Computed values

compound  case  method  remark  result
amorphous In-Ga-Zn oxide (In:Ga:Zn = 4:2:3)  O atom (bonded to 1 In and 2 Zn; to 1 In and 3 Zn without the defect; 1.78 Å from the defect) at interstitial H (charge -1; as a hydroxyl; nearest metals In at 2.3 Å, Zn at 2.5 Å, In at 2.6 Å, Zn at 2.8 Å and In at 2.9 Å)  r2SCAN  not checked against measurements; a learned potential made the glass; metals trap two of the electrons, and in HSE06 such forms are almost never as stable as charge +1; includes a lasting rearrangement of the glass; without the cell's charged background, about 0.2 eV higher per unit of positive charge; with the core hole its sign may differ  O 1s BE shift (initial state only) vs. mean O BE of the defect-free film -0.60 eV; change in the atom's initial-state O 1s binding energy on introducing the defect -0.20 eV
N-terminated rock-salt TiN(111) / CsCl-type RuAl(110) junction  listed from the bottom up, matched at 10:6 surface cells, strained by up to 1.2%, each crystal's close-packed rows turned from the last one's by 19°  LAK + Landauer transport  the same calculation in r2SCAN missed its lab check on sharp joins of pure metals; an idealized interface  areal resistance 1.63 fΩ m²; mean probability of reflection for electrons arriving from the underlying TiN 68.0 %; mean backscattering probability for electrons from the upper RuAl 69.0 %; G/A (Landauer) 0.4213 ×10¹⁵ S/m²